Within r²SCAN, PtNiSi [F-43m] (at 15 gigapascals) is found to have a V/N of 13.4 Å³ per atom.
Within PBE, TiSiO4 [P-42_1m] is found to have a mass per unit volume of 4.155 g cm⁻³, a mean nearest-neighbour (NN) spacing of 1.816 angstrom, a length of lattice vector a of 4.416 angstrom, a cell parameter along the c axis of 5.735 angstrom and an average nearest-neighbor distance at the 6-coordinate Ti site of 1.961 angstrom.
Within PET-OMAD-S (machine-learned potential), KZn4As3 [P4/mmm] is found to have a lowest Γ-point phonon frequency excluding acoustic modes (imaginary reported as negative) of 35.73 1/cm.
Within WC, InGa2Al2N5 [R3m] (-0.8% biaxial strain in the (11-20) plane) is found to have a calculated min. direct gap of 1.092 eV.
Within GFN1-xTB (tight binding), PtS [P4_2/mmc] (biaxially strained by +1% in the (100) plane) is found to have a lowest Γ-point phonon frequency excluding acoustic modes (imaginary reported as negative) of 75.20 1/cm.
Within PBE+D3(BJ), Al5P2As3 [R3m] (+0.5% biaxial strain in the (0001) plane) is found to have a harmonic average of the effective mass of holes over crystal directions of 0.291 m_0, a strain-induced change in total energy of 0.585 meV per atom and a mean in-plane stress σ∥ (positive = tensile) of 0.856 GPa.
In experiments on ZrGa3 (I4/mmm), a = 3.96, c = 17.439 Å (D023). D023-ZrGa3 was studied in PBEsol, where its mass per unit volume equals 7.461 g cm⁻³, its mean nearest-neighbour (NN) spacing equals 2.780 angstrom, its length of lattice vector a equals 3.930 angstrom, its cell parameter along the c axis equals 17.32 angstrom and its average nearest-neighbor distance at the 12-coordinate Ga site equals 2.876 angstrom.
Within PBE, HfTiSi2O8 [I-4m2] is found to have a static relative permittivity of 18.7.
Within PBEsol, ordered Sc0.6In0.4N [R-3m] (at 8 gigapascals) is found to have a V/N of 11.3 Å³ per atom.
Within PBEsol, PdCoOSe [R3m] (remark: without LO-TO splitting) is found to have a highest Γ-point phonon frequency of 586 1/cm.
Within WC, α-TiNBr [Pmmn] (remark: doubtful) is found to have a harmonic average of the effective mass of holes over crystal directions of 0.281 m_0.
Within r²SCAN, TaMoCSi [R3m] (biaxially strained by +0.8% in the (0001) plane) is found to have a length of lattice vector a of 3.131 angstrom, a cell parameter along the c axis of 19.27 angstrom, a mass per unit volume of 9.654 g cm⁻³, a mean nearest-neighbour (NN) spacing of 2.277 angstrom, a shortest Mo–neighbor distance in the first coordination shell of 2.116 angstrom and a largest Mo–ligand distance in the first coordination shell of 2.116 angstrom.
Within B3LYP, HfSn3S7Se [Pm] (remark: doubtful: the step to a band edge, which was taken from another method's bands, may not hold here) is found to have a calculated min. direct gap of 1.649 eV.
TiNb3Rh6Al2 [P-3m1] was studied in r²SCAN, where its V/N equals 15.1 Å³ per atom.
Within PW91, ordered InP0.5As0.5 [P-4m2] is found to have a calculated energy gap of 0.26 eV.
When PbZrO3 (Pbam) is measured, the density is 8.3 g/cm³. Within PBEsol, PbZrO3 [Cmcm] is found to have a mass per unit volume of 8.241 g cm⁻³, a mean nearest-neighbour (NN) spacing of 2.185 angstrom, a length of lattice vector a of 8.166 angstrom, a b of 8.270 angstrom, a cell parameter along the c axis of 8.269 angstrom and a Pb-site bond distance averaged over the first neighbor shell of 2.759 angstrom.